According to r2SCAN on r2SCAN+rVV10 geometries, a Pca2_1 ZrO2 (001) slab in vacuum (6 cation layers) (polar axis c, 1×2 cell, with 2 × (OH⁻ added on the positive face and H⁺ added on the negative face), doped with 1 Al for Zr and 1 interstitial H per 53 Å² cell, dopants in the outermost cation layer at the polarization's positive face) (remark: not checked against measurements) has a solution energy (taking up corundum and H2O and giving off monoclinic ZrO2) of -0.809 eV per Al.

At the r2SCAN+rVV10 level, an unsupported 6-cation-layer HfO2 (101) slab cleaved from the tetragonal P42/nmc phase (indexed on a 3.6 × 3.6 × 5.2 Å cell, bare, doped with 1 Al for Hf and 1 F for O per 45 Å² cell, dopants in the second cation layer) (remark: not checked against measurements; the doped film is only metastable) shows a solution energy (taking up corundum and HF and giving off monoclinic HfO2 and H2O) of -0.156 eV per Al and a change on doping in the vacuum-level step (face near the dopants minus far face) of -0.60 eV.